Computed values

vdW-DF2 predicts that Zn2Cd3Te5 [I-4m2] has a volume of 37.4 Å³ per atom. PBEsol gives CrSe2 [P-3m1] a magnetic moment of 0.74 μB per atom. r²SCAN predicts that Sc2YN3 [P21/m] has a transverse speed of sound in a polycrystal of 5.474 km/s and an elastic Debye temperature of 774.0 K. r²SCAN predicts that HfTiRuPtSb2 [Cc] has a volume of 20.2 Å³ per atom. PBEsol predicts that CoSi [Pnma] has a density of states within about 0.2 eV of the Fermi level of 0.594 states/eV per atom. rVV10 gives Te4Sb3AsCl4 [Cm] a mean distance from the Cl site to its 3 nearest neighbours of 2.962 Å. PBEsol+DMFT gives Hf2VSSe5 [P3m1] a largest lasting moment of a d shell in the paramagnet of 1.054 μB, a largest instantaneous moment of a d shell of 2.013 μB and a mass enhancement of the quasiparticles of 1.963. r²SCAN gives Bi2O2Se [I4/mmm] (at 10 GPa) a change in volume of -8.949 %. PBEsol predicts that LaAlIn2O6 [R-3] has a static dielectric constant of 14.2. DD-RSH-CAM predicts that Zn2SSe [I-42d] has a computed band gap of 3.33 eV. HSE06 gives Ca2LaAl9 [R-3m] (remark: doubtful: it includes the strain energy of another functional's geometry) a formation energy of -0.34 eV per atom. r²SCAN predicts that CaInFeF6 [P3m1] has a magnetic moment of 0.56 μB per atom. PBEsol predicts that LiSrAs [P4/nmm] has a formation energy of -1.03 eV per atom. MACE-MPA-0 (machine-learned potential) gives LaLuSbTe [R3m] a shear modulus (Hill average) of 27.22 GPa, a Young's modulus (Hill average) of 70.19 GPa, an elastic constant C11 of 91.18 GPa, an elastic constant C12 of 32.79 GPa, an elastic constant C13 of 44.41 GPa and an elastic constant C33 of 74.34 GPa. HSEsol predicts that W2GaC [Cm] has a volume of 12.9 Å³ per atom. PBEsol predicts that Sr4Au2AsP [P2/m] has a shear modulus (Hill average) of 17.79 GPa, a Young's modulus (Hill average) of 45.37 GPa, a Poisson's ratio (Hill average) of 0.275, a longitudinal speed of sound in a polycrystal of 3.145 km/s and a transverse speed of sound in a polycrystal of 1.753 km/s. HSE06 gives MgCdZn4Te6 [Pmm2] a computed smallest direct gap of 2.106 eV. GW (G₀W₀@r²SCAN) predicts that InGaAl2P4 [P-42m] has a computed smallest direct gap of 2.250 eV. GAM predicts that Hg2ZnSe2Te [I-4m2] has a volume of 32.0 Å³ per atom. B1WC gives TaNiGa [F-43m] a computed smallest direct gap of 0.743 eV. r²SCAN gives wurtzite BP [P63mc] (-1.2% uniaxial strain along [0001]) a mean transverse strain of 0.051 %. PET-OMAD-S (machine-learned potential) gives In2GaAlAs4 [P3m1] (on the lattice of In2GaAlP4) a lowest optical phonon at the zone centre (negative if imaginary) of 19.27 cm⁻¹. HISS gives NbPtAl2 [P4/mmm] (-1.5% uniaxial strain along [001]) a computed band gap of 0.00 eV. PET-OMat-S (machine-learned potential) gives TiTa2W5 [I4/mmm] a formation energy of -0.05 eV per atom. PET-OMat-S (machine-learned potential) gives FePd [I41/amd] (remark: without LO-TO splitting) a highest zone-center phonon of 218 cm⁻¹. PET-OMAD-S (machine-learned potential) gives MoIrPt [I4mm] an elastic constant C44 of 145.8 GPa, a Poisson's ratio (Hill average) of 0.298, a longitudinal speed of sound in a polycrystal of 5.067 km/s, a transverse speed of sound in a polycrystal of 2.720 km/s and an elastic Debye temperature of 369.3 K. Experimentally, Ni3B (Pnma) has a band gap of 0 eV (a metal, no gap). HSE06 predicts that Ni3B [R-3c] has a computed band gap of 0.00 eV. PBEsol predicts that HfTi2C3 [P3m1] has a volume of 13.8 Å³ per atom. HSE06 gives Ba2N2Te [C2/m] a volume of 27.9 Å³ per atom. HISS+SOC predicts that HfW [Fd-3m] (remark: without LO-TO splitting) has a highest zone-center phonon of 168 cm⁻¹. PBEsol predicts that hcp Ir [P63/mmc] (remark: without LO-TO splitting) has a highest zone-center phonon of 206 cm⁻¹. PBEsol gives Sr2CaMgO4 [I-4m2] a volume of 14.3 Å³ per atom.